Within rev-vdW-DF2//r2SCAN+rVV10, the reaction O-H* + Hf(NEtMe)4 → O-Hf(NEtMe)3* + HNEtMe (Hf(NEtMe)4 = tetrakis(ethylmethylamido)hafnium) at a full inhibitor layer of acetic acid (bound by AcOH + OH* → C2H3O2* + H2O; 3.4 per nm²) on OH-terminated amorphous SiO2 (4.1 OH nm⁻²) (cell footprint 1.45 nm²) (remark: not checked against measurements; from a constrained structure, not a true saddle; one patch of a glass that a learned potential made; the slab has a lower form) is found to have an ETS − E(separated reactants) of -0.29 eV and a surface reaction barrier starting from the adsorbed state of 0.57 eV.